Computed values

According to r²SCAN, monoclinic Ti3O3N2 (Cm, No. 8) has an elastic constant C11 of 326 GPa, an elastic constant C12 of 160 GPa, an elastic constant C13 of 95.1 GPa, an elastic constant C22 of 375 GPa, an elastic constant C23 of 146 GPa and an elastic constant C33 of 355 GPa.
According to r²SCAN+U, monoclinic Gd5V2O12 (gadolinium vanadium oxide) (C2, No. 5) (absolute temperature 300 K) has a κ_L ∥ a (within one 100 nm grain) of 4.0 W m-1 K-1, an intragranular κ_lat along the b axis (grain size 100 nm) of 4.4 W m-1 K-1 and a lattice thermal conductivity along the c axis within a single 100 nm grain of 3.4 W m-1 K-1.
According to HSE06 with spin–orbit coupling, conduction electrons in orthorhombic ordered Cd0.2Zn0.8Te0.8S0.2 (Imm2, No. 44) has a S at carrier concentration 1e+18 cm⁻³ and T = 900 K of -387 μV/K, a S at carrier concentration 1e+19 cm⁻³ and T = 900 K of -202 μV/K and a S at carrier concentration 1e+20 cm⁻³ and T = 900 K of -85 μV/K.
According to r²SCAN, trigonal InAlRuO6 (indium aluminum ruthenium oxide) (P-31c, No. 163) (absolute temperature 300 K) has a force from third-order IFCs as % of that from second-order IFCs at classical thermal displacements of 15, a Γ_4ph as a percentage of Γ_total for heat-carrying phonons of 4 and a percentage contribution of tunneling to thermal conductivity of 4.
At the r²SCAN level, orthorhombic TlSCN (Pbcm, No. 57) shows a mean on-site force constant Φ_ii of Tl of 21 N/m, a mean on-site force constant Φ_ii of C of 724 N/m, a mean on-site force constant Φ_ii of N of 545 N/m and a mean on-site force constant Φ_ii of S of 211 N/m.
According to r²SCAN, normal spinel Mg2TiO4 (absolute temperature 600 K) has an ω at 50% κ_ph accumulation (100 nm grains) of 153 cm^-1 and an ω at 90% κ_ph accumulation (100 nm grains) of 340 cm^-1.
At the PBEsol+U level, orthorhombic EuZrS3 (europium zirconium sulfide) (Pnma, No. 62) shows a highest polar LO phonon frequency of 389 cm^-1.
At the r²SCAN with spin–orbit coupling level, conduction electrons in monoclinic InMoO4F (C2/m, No. 12) shows a maximum power factor per unit relaxation time (PF/τ) at 300 K of 11 ×10¹⁰ W/(m K² s), a maximum power factor per unit relaxation time (PF/τ) at 600 K of 18 ×10¹⁰ W/(m K² s) and a maximum power factor per unit relaxation time (PF/τ) at 900 K of 20 ×10¹⁰ W/(m K² s).